With ωB97X-D3(BJ), we obtain for an intermediate on the gas-phase potential energy surface for IrCl(CO)$_{3}$ + Si$_{2}$H$_{6}$ → Ir(SiH$_{3}$)(CO)$_{3}$ + SiH$_{3}$Cl (singlet, whose only reacting bonds are the old Ir-Cl and the new Ir-Si, off the path) an Ir–Cl distance (bond broken in the reaction) of 2.43 angstrom, a bond order (Mayer) of the Ir–Cl bond broken on going from reactants to products of 0.65, a breaking Si–Si bond length of 3.32 angstrom, a Mayer BO for the Si-Si bond that undergoes cleavage of 0.07, a distance between the Ir and Si atoms that become bonded in the reaction of 2.39 angstrom and a Mayer bond order of the new Ir–Si bond made by the reaction of 0.76.